DFT results

DFT-r2SCAN gives Ba₄Y₃LuO₁₀ (Cm, #8) an a-axis lattice constant of 8.931 Å, a b lattice parameter of 16.61 Å, a lattice parameter c of 6.218 Å, a volumetric mass density of 5.772 g/cm3, a ⟨d_NN⟩ of 2.266 Å and an angle between the a and c axes of the conventional cell of 134.1 deg.

DFT-r2SCAN gives Ta₂TiCo₉ (P3̄m1, #164) ((0001) in-plane biaxial strain of -1.5%) an a-axis lattice constant of 4.989 Å, a lattice parameter c of 6.250 Å, a volumetric mass density of 11.59 g/cm3, a ⟨d_NN⟩ of 2.486 Å, a minimum first-shell distance around Co of 2.478 Å and a longest Co–neighbour distance in the first coordination sphere of 2.558 Å.

DFT-HSE06 gives In₂Ga₂AlAs₅ (I4̄m2, #119) ((001) in-plane biaxial strain of -0.8%) an a-axis lattice constant of 4.097 Å, a lattice parameter c of 29.58 Å, a volumetric mass density of 5.155 g/cm3, a ⟨d_NN⟩ of 2.499 Å, a minimum first-shell distance around Ga of 2.473 Å and a longest Ga–neighbour distance in the first coordination sphere of 2.481 Å.

DFT-r2SCAN predicts that Hf₃TaC₄ (Cmmm, #65) has an a-axis lattice constant of 6.499 Å, a b lattice parameter of 9.170 Å, a lattice parameter c of 3.244 Å, a volumetric mass density of 13.13 g/cm3 and a ⟨d_NN⟩ of 2.276 Å.